crystal  case  method  remark  excess energy per atom relative to the bulk metal [eV]  mean adsorption energy per atom relative to free atoms (positive = exothermic) [eV]
a 5-atom Cu cluster on a free monolayer of MoS2, with one top S in 16 missing  lowest form found, unreacted with the surface  r2SCAN+rVV10  this method missed its lab check  1.15  2.99